Calculated properties

We ran DFT (r2SCAN) on CsBaHgF6 [Imma] and found that its ΔHf is -2.6 eV atom⁻¹.
When K4Ce3TiS8 [R-3m] is calculated with r²SCAN+rVV10, the ΔHf is -2.0 eV atom⁻¹.
When cubic manganese iron arsenide (Mn2FeAs) [F-43m, No. 216] is calculated with DFT (r2SCAN), the ΔHf is 0.0 eV atom⁻¹.
When monoclinic RbRh(PO4)2 [C2/m, No. 12] is calculated with DFT (r2SCAN), the ΔHf is -1.9 eV atom⁻¹.
When triclinic C14H14CdO8 [P-1, No. 2] is calculated with r²SCAN+rVV10, the ΔHf is -0.5 eV atom⁻¹.
We ran DFT (r2SCAN) on hexagonal Y-Pd-Cu-Al compound Y3PdCu2Al3 [P-62m, No. 189] and found that its ΔHf is -0.6 eV atom⁻¹.
We ran r²SCAN+rVV10 on orthorhombic potassium zinc gold telluride (KZnAuTe2) [Cmme, No. 67] and found that its ΔHf is -0.6 eV atom⁻¹.
When C32H24N2O2 [P-1] is calculated with r²SCAN+rVV10, the ΔHf is 0.0 eV atom⁻¹.
When monoclinic Ca-Pt-Zn compound Ca2PtZn2 [C2/c, No. 15] is calculated with DFT (r2SCAN), the ΔHf is -0.6 eV atom⁻¹.
We ran DFT (r2SCAN) on rhombohedral calcium copper fluoride (CaCuF6) [R-3m, No. 166] and found that its ΔHf is -2.4 eV atom⁻¹.
We ran DFT (r2SCAN) on orthorhombic V-Cr-Rh compound V2CrRh5 [Pbam, No. 55] and found that its ΔHf is -0.3 eV atom⁻¹.
When monoclinic SbF4 [P21/c, No. 14] is calculated with r²SCAN+rVV10, the ΔHf is -2.5 eV atom⁻¹.
We ran DFT (r2SCAN) on orthorhombic rhodium gallium phosphide (Rh5Ga2P) [Pbam, No. 55] and found that its ΔHf is -0.7 eV atom⁻¹.
When monoclinic uranium nitride chloride (UNCl) [C2/m, No. 12] is calculated with r²SCAN+rVV10, the ΔHf is -2.0 eV atom⁻¹.
When tetragonal La-Ni-Ga compound LaNiGa3 [I4mm, No. 107] is calculated with DFT (r2SCAN), the ΔHf is -0.7 eV atom⁻¹.
We ran DFT (r2SCAN) on hexagonal cupric sulfide (CuS) [P63mc, No. 186] and found that its ΔHf is -0.3 eV atom⁻¹. Experimentally, CuS (covellite, P63/mmc) has a formation enthalpy of -53.1 kJ/mol (298.15 K).
We ran DFT (r2SCAN) on TlBa2CuO5 (Tl-1201) and found that its ΔHf is -1.7 eV atom⁻¹.
We ran DFT (r2SCAN) on rhombohedral rubidium lithium neptunium oxide (RbLi6NpO6) [R-3m, No. 166] and found that its ΔHf is -2.4 eV atom⁻¹.
We ran r²SCAN+rVV10 on rhombohedral calcium telluride (Ca3Te2) [R-3m, No. 166] and found that its ΔHf is -1.4 eV atom⁻¹.
We ran r²SCAN+U on monoclinic Fe2P2O7·2H2O [P21/c, No. 14] and found that its ΔHf is -1.8 eV atom⁻¹.
We ran r²SCAN+rVV10 on NaScPuBr6 [P-31c] and found that its ΔHf is -1.9 eV atom⁻¹.
We ran r²SCAN+rVV10 on monoclinic calcium magnesium chloride (Ca5MgCl12) [C2/m, No. 12] and found that its ΔHf is -2.7 eV atom⁻¹.
We ran r²SCAN+U+rVV10 on rhombohedral potassium thallium molybdenum chloride (KTl2MoCl6) [R-3m, No. 166] and found that its ΔHf is -1.4 eV atom⁻¹.
When orthorhombic La-In-Sn compound LaIn2Sn2 [Cmcm, No. 63] is calculated with DFT (r2SCAN), the ΔHf is -0.4 eV atom⁻¹.
We ran r²SCAN+rVV10 on rhombohedral magnesium manganese telluride (MgMnTe2) [R3m, No. 160] and found that its ΔHf is -0.8 eV atom⁻¹.
When monoclinic Ca-Mg-Ga compound CaMg3Ga2 [C2/m, No. 12] is calculated with DFT (r2SCAN), the ΔHf is -0.3 eV atom⁻¹.
We ran DFT (r2SCAN) on cubic tantalum nickel sulfide (TaNi3S4) [P-43m, No. 215] and found that its ΔHf is -0.6 eV atom⁻¹.
We ran DFT (r2SCAN) on monoclinic hafnium iron arsenide (Hf3Fe4As4) [Pm, No. 6] and found that its ΔHf is -0.6 eV atom⁻¹.
We ran r²SCAN+rVV10 on inverse perovskite Sr3GeO [Pnma, No. 62] and found that its ΔHf is -1.6 eV atom⁻¹.
When orthorhombic vanadium ruthenium boride (VRuB3) [Cmcm, No. 63] is calculated with DFT (r2SCAN), the ΔHf is -0.5 eV atom⁻¹.
When MgAu8In2 [C2/m] is calculated with DFT (r2SCAN), the ΔHf is -0.2 eV atom⁻¹.
When orthorhombic erbium vanadium boride (ErVB4) [Pbam, No. 55] is calculated with DFT (r2SCAN), the ΔHf is -0.8 eV atom⁻¹.